* ZnO, S-on-O substitution next to a Li-on-Zn substitution, charge 0, spin 1/2, about Cs symmetry, nucleus: Zn with 3 O at 1.94 to 1.95 Å and 1 S at 2.28 Å, 2.28 Å from the atom with the most spin, mean of 2 alike: hybrid DFT (HSE06) (remark: this charge is never the stable one; the isotropic part lacks core polarization) a_iso(⁶⁷Zn) -13.8 MHz, ⁶⁷Zn anisotropic hyperfine constant b (A∥ = a + 2b) -1.67 MHz